Simulation summary

1. Pb3In3Ir4 (space group P2/c, no. 13), 2/2 superlattice: DFT-r2SCAN average nearest-neighbor distance around In (CN = 6) 2.839 Å, average nearest-neighbor distance around Pb (CN = 6) 2.894 Å